Simulation summary

Within ωB97M-V//ωB97X-D3(BJ), the gas-phase ligand exchange Sc(Me-amd)Cp2 + SiH3N(CH3)2 → Sc(N(CH3)2)Cp2 + SiH3N(C(CH3)(NCH3))(CH3) (Me-amd: N,N'-dimethylacetamidinate) (remark: not checked against measurements) is found to have an enthalpy change of the reaction at 298 K of 112.1 kJ mol⁻¹, a Gibbs free energy of reaction at 100 °C and 1 bar of 120.1 kJ mol⁻¹, a Gibbs free energy of reaction at 200 °C and 1 bar of 121.5 kJ mol⁻¹, a Gibbs free energy of reaction at 300 °C and 1 bar of 122.8 kJ mol⁻¹ and a Gibbs free energy of reaction at 400 °C and 1 bar of 124.0 kJ mol⁻¹.
The point defect Cd$_{Ga}$ in β-gallia (charge 0, spin 1/2, on the Ga site with 6 O at a mean 2.00 Å, about C1 symmetry, nucleus: O with 3 Ga at 1.86 to 2.07 Å and 1 Cd at 2.21 Å, 4.35 Å from the atom with the most spin) was studied in HSE06, where its PAW-sphere p spin population of the atom equals 0.098 electrons.
Within r2SCAN, a Zn atom (bonded to 4 O; 3.62 Å from the defect) at an O vacancy holding two H (charge 0; as two H on metals; the missing O was bonded to 3 In and 1 Zn; nearest metals In at 2.0 Å, Zn at 2.1 Å, In at 2.2 Å, In at 2.3 Å and Zn at 3.6 Å) in amorphous In-Ga-Zn oxide (In:Ga:Zn = 2:1:2) (remark: such values missed their lab check; a learned potential made the glass) is found to have a ⁶⁷Zn C_Q of -16.6 MHz and an EFG asymmetry parameter η of 0.86.
A C atom (in C5H14NSi; bonded to 2 H and N, and to 3 Ti of the surface) of reacted SiMe3(NMe2) (split into C5H14NSi (on Ti) and H (on Ti)) on bare Ti(0001) (coverage 0.84 per nm²) was studied in PBEsol ΔSCF on r²SCAN+rVV10 geometries (remark: not checked against measurements; other products may be lower), where its core-level C 1s binding-energy shift (relative to C bonded to 3 H and N in gaseous SiMe3(NMe2), after adding the adsorbate-free surface's work function) equals -1.49 eV.
Hf on Sc's site next to a vacancy of Sc in cubic Sc2O3 (Ia-3) (in the lowest form on its migration path) was studied in PBEsol (remark: not checked against measurements), where its defect relaxation volume in charge state -2 at E$_{F}$ = E$_{VBM}$ equals 8.0 Å^3 and its ΔV$_{rel}$ (q = -2, E$_{F}$ = E$_{C}$) equals 6.0 Å^3.
the vapor-phase oxidative addition (OA) step Mo(CH$_{2}$CHCHCH$_{2}$)$_{2}$ + SiH$_{4}$ → MoH(CH$_{2}$CHCHCH$_{2}$)$_{2}$(SiH$_{3}$) was studied in collision theory for hard spheres 5 Å across (remark: not checked against measurements; no saddle was found, and the real rate may be far lower; needs a change of spin, so may be far slower; another path, which needs no crossing of spins, may set the rate; may be far slower at low pressure), where its log10 of the upper limit to the high-pressure rate constant (cm³ molecule⁻¹ s⁻¹) for the singlet pathway at 100 °C equals -9.4, its log10 of the upper limit to the high-pressure rate constant (cm³ molecule⁻¹ s⁻¹) for the singlet pathway at 200 °C equals -9.3, its log10 of the upper limit to the high-pressure rate constant (cm³ molecule⁻¹ s⁻¹) for the singlet pathway at 300 °C equals -9.3 and its log10 of the upper limit to the high-pressure rate constant (cm³ molecule⁻¹ s⁻¹) for the singlet pathway at 400 °C equals -9.2.
Within r²SCAN on r²SCAN+rVV10 geometries, a surface O atom (bonded to H and 3 Zn; 0.1 Å above the adsorbate-free surface's top heavy atom) beside intact adsorbed iPrOH on hydroxylated wurtzite ZnO(0001) surface with 5.6 OH per nm² in bridge sites (coverage 0.92 per nm²) (remark: the slab has an unscreened polarization field; at best metastable, as a reacted form is lower; a bond of the surface opens) is found to have a ground-state QTAIM charge of O of -1.30 e and a net Bader charge of the core-ionized oxygen atom, core-hole charge included of -0.86 e.
A Ga atom (bonded to 4 O; 2.99 Å from the defect) at an O vacancy holding one H (charge +1; as H on metal; the missing O was bonded to 2 Ga and 1 Zn; nearest metals Zn at 1.7 Å, Ga at 1.8 Å, Ga at 3.1 Å, Ga at 3.3 Å and Ga at 3.3 Å) in non-crystalline Ga-Zn oxide of metal composition Ga:Zn = 2:1 was studied in r2SCAN (remark: not checked against measurements; a learned potential made the glass; without the cell's charged background, about 0.2 eV higher per unit of positive charge; with the core hole its sign may differ), where its initial-state ΔBE(Ga 1s) vs. the Ga mean in the defect-free film equals -0.04 eV and its change in the atom's initial-state Ga 1s binding energy on introducing the defect equals -0.19 eV.
Within r²SCAN+rVV10, the band of the antisymmetric Mo-O stretch of O bonded to two Hf and Mo (mixed with the symmetric Hf-O stretch of O bonded to two Hf and Mo; the lower in wavenumber of 2 such; one mode per cell) at the reacting site after the step O-H* + O-MoO2Cl* → (O)2MoO2* + HCl (earlier: MoO2Cl2 binds at O-H and loses Cl as HCl) on HfO$_{2}$(001) (monoclinic, hydroxylated, 7.6 bridging OH/nm²) (1.1 nm² cell) (remark: the product may have lower forms) is found to have an average bond length for the stretching mode of 1.981 Å and an axial component of the bond's Cartesian interatomic force constant of 9.7 eV/Å².
the reaction W(CO)6(g) + 2 (CH3)3CNH2(g) → W(s) + 11/4 CH3C(CH2)CH3(g) + 3 CO2(g) + N2(g) was studied in r²SCAN+rVV10//rev-vdW-DF2 (remark: this method missed its lab check, putting depositions too far uphill), where its reaction energy (electronic) equals -0.05 eV, its Gibbs free energy change at 200 °C for gaseous reactants and products each at 1 bar equals -2.66 eV, its Gibbs free energy change at 300 °C for gaseous reactants and products each at 1 bar equals -3.16 eV and its Gibbs free energy change at 400 °C for gaseous reactants and products each at 1 bar equals -3.65 eV.
Within r²SCAN ΔSCF on r²SCAN+rVV10 geometries, a Si atom (bonded to 2 H and 2 I) of intact adsorbed SiH2I2 on pristine anatase TiO$_{2}$(101) (coverage 0.86 per nm²) (remark: not checked against measurements; at best metastable, as a reacted form is lower) is found to have a Si 2p3/2 core-electron binding energy shift (ΔCEBE) from Si attached to 2 H and 2 I in an isolated SiH$_{2}$I$_{2}$ molecule of -0.50 eV, an initial-state term of the Si 2p3/2 BE shift against Si with bonds to 2 H and 2 I in SiH$_{2}$I$_{2}$ vapour of 0.59 eV and a ΔBE_final(Si 2p3/2) (screening term, vs Si bonded to 2 H and 2 I in gas-phase SiH$_{2}$I$_{2}$) of -1.09 eV.
the reaction Ti(C$_{6}$H$_{6}$)$_{2}$* → Ti(C$_{6}$H$_{6}$)* + C$_{6}$H$_{6}$* on Si-terminated C54-TiSi$_{2}$(111) precovered with 8.8 Cl per nm² (1.82 nm² cell) was studied in rev-vdW-DF2 (remark: this method missed its lab check on clean surfaces' barriers; the layer has a lower arrangement that the search missed; the barrier may be far too high, as the path may not begin at the reactant's lowest pose; the surface itself rearranges; the layer rearranges into a higher form than its reference, and a lower one may exist; may include a further rebuilding of the surface; DFT didn't follow the whole path; it binds differently on the clean surface; the clean surface's value is doubtful), where its change in apparent activation energy relative to the clean surface, both measured from the gas phase equals -0.63 eV.
A gain peak (mostly the symmetric Si-H stretch of SiH2 bonded to Cl and Si) in the infrared difference spectrum (after less before, reacting groups only, field normal to the surface, 20 cm-1 line width) of the step SiH2Cl2(g) → SiH2Cl* + Cl* (at two neighbouring top atoms (bare Si and bare Si)) on Si(111) surface with all other sites capped by H (1.2 nm² cell) was studied in r²SCAN+rVV10 (remark: the product may have lower forms), where its ν̃_harm equals 2206 cm^-1.
The point defect Si$_{i}$ in GaAl$_{3}$P$_{4}$ (P$\bar{4}$3m, #215) (an ordered alloy) was studied in DD-RSH-CAM (remark: the guest may have taken a host atom's site), where its nearest-neighbor Si-P distance (charge state +4) equals 2.25 Å.
Within r²SCAN+rVV10, wurtzite ZnO alloyed with Ca at 25% of the cation sites ((0001) film at 0% biaxial strain, one quasi-random Zn36Ca12O48 cell) is found to have a half the trace of the in-plane stress tensor (tensile positive) of 0.1 GPa.
Within r2SCAN, a regular O atom near the interface of Al2O3 on cation-terminated In0.5Ga0.5As(001) (1.5 Å into the amorphous Al2O3 from interface 2, the lower cation-terminated (001) face of In0.5Ga0.5As against Al2O3, total charge +1, reaction: H in a bond of the channel → H on the interface's O) (remark: one path at one site in one model; the bonds that change differ from those named; the products have a lower arrangement; only H's modes are counted; not checked against measurements) is found to have a change in forward barrier height due to zero-point energy, for hydrogen of -0.064 eV, a ΔE$_{ZPE}$‡ (forward, D) of -0.045 eV, a zero-point shift of the backward barrier, protium of -0.200 eV, a ZPVE correction to the reverse reaction barrier with D of -0.141 eV, a reaction ZPE change, products minus reactants, with ¹H of 0.136 eV and a ZPE(final state) − ZPE(initial state), D isotope of 0.096 eV.